DFT results

At the r²SCAN on HSE06 geometries level, the Hf–vacancy complex (Hf<sub>Al</sub>–v<sub>N</sub>) in AlN (aluminum nitride) (charge 0, spin 1, about Cs symmetry) shows a spin population summed over all Al atoms of 0.83 electrons, a spin population summed over all Hf atoms of 0.68 electrons and a spin population summed over all N atoms of 0.49 electrons.
According to PBEsol on HSE06 geometries, the F–H complex (F<sub>O</sub>–H<sub>i</sub>) in theta-alumina (C2/m) (charge -1, spin 1/2, on the O site with 3 Al at a mean 1.83 Å, about C1 symmetry) (remark: this charge is never the stable one) has a spin population summed over all Al atoms of 0.55 electrons, a spin population summed over all F atoms of 0.06 electrons, a spin population summed over all H atoms of 0.03 electrons and a spin population summed over all O atoms of 0.36 electrons.